r2SCAN+rVV10//rev-vdW-DF2 gives Ni(CH₂CHCH₂)₂ adsorbed on the I-precovered (5.2 nm⁻²), Ni/Si-terminated NiSi(111) surface (surface cell area 1.16 nm²) (remark: a rough estimate, and no saddle) a penetration barrier through the adlayer, relative to the gas-phase molecule of 0.28 eV.
r2SCAN+rVV10//rev-vdW-DF2 gives Ti(N(CH3)2)2Cl2 adsorbed on Al-terminated γ-TiAl(110) precovered with 3.7 CH3CH(CH2)CH3 per nm² (surface cell area 1.37 nm²) (remark: may include a further rebuilding of the surface; the slab's lower magnetic state isn't used; a rough estimate, and no saddle; the path's top lies elsewhere) a penetration barrier through the adlayer, relative to the gas-phase molecule of 1.45 eV.
optB88-vdW//rev-vdW-DF2 gives Si₂H₆ adsorbed on Si-terminated TaSi₂(101̄2) precovered with 9.2 Cl per nm² (surface cell area 1.53 nm²) (remark: may include a further rebuilding of the surface; the layer is metastable; a rough estimate, and no saddle) a penetration barrier through the adlayer, relative to the gas-phase molecule of 1.26 eV.